InNb4Te8 in Imm2; r²SCAN+rVV10; pressure coefficient of the band gap dE_g/dP: -21.4 meV/GPa; calculated derivative of the band gap with respect to ln V: 1.28 eV; calculated V(∂Eg^dir/∂V): 1.13 eV; d ln μ/d ln V of the magnetic moment μ: 3.98; bulk modulus under hydrostatic loading: 59.5 GPa